transition-state theory on HSE06-D3(BJ)//r2SCAN+rVV10 run on a-SiO2 with an OH site density of 4.1 sites/nm², reaction Ru(PhEt)(Et-chd) → Ru(PhEt)* + Et-chd (Ru(PhEt)(Et-chd) = (1-ethyl-1,4-cyclohexadiene)(ethylbenzene)ruthenium) at a full inhibitor layer of bis(dimethylamino)dimethylsilane (bound by SiMe2(NMe2)2 + H* → SiC4H12N* + C2H7N; 2.1 per nm²), 1.45 nm² cell, gas at 10 Pa (remark: not checked against measurements; from a constrained structure, not a true saddle; one patch of a glass that a learned potential made; the slab has a lower form; the true top may be higher; with estimated vibrations) finished: Arrhenius activation energy of the reaction from the adsorbed state (250 °C) = 3.03 eV, log10 of the rate constant of the reaction from the adsorbed state in s⁻¹ (250 °C) = -16.1, log10 of the reaction probability per collision (250 °C) = -27.3